Computed values

amorphous InGaZnO4, O atom (bonded to 1 In, 1 Ga and 1 Zn; 2.82 Å from the defect) at an O vacancy holding one H (charge -1; as H on metal; the missing O was bonded to 1 Ga and 2 Zn; nearest metals Ga at 1.7 Å, Zn at 1.9 Å, Zn at 2.1 Å, Ga at 3.2 Å and Ga at 3.6 Å)
functional: HSE06 on r²SCAN geometries
remark: such values missed their lab check; a learned potential made the glass; it may ionize in a larger cell; metals trap two of the electrons, and in HSE06 such forms are almost never as stable as charge +1
oxygen-17 quadrupolar coupling C_Q: 5.40 MHz